Compound & Space group & System & Method & Theoretical VBM–CBM gap [eV] \\
\hline
AuLaO$_{2}$ & No. 194 & - & DFT (PBEsol) & 2.45 \\
MgCd$_{2}$ZnS$_{4}$ & No. 47 & at 3 GPa & hybrid DFT (HSE06) & 1.25 \\